HSE06 on r2SCAN geometries run on a-InGaZnO4 (low density, 5.53 g/cc), O atom (bonded to 1 In, 1 Ga and 2 Zn; 3.59 Å from the defect) at an O vacancy holding one H (charge +1; as H on metal; the missing O was bonded to 2 In and 1 Ga; nearest metals In at 2.1 Å, In at 2.2 Å, Ga at 2.9 Å, Zn at 3.8 Å and Zn at 4.1 Å) (remark: such values missed their lab check; a learned potential made the glass) finished: quadrupole coupling C_Q of ¹⁷O = -3.06 MHz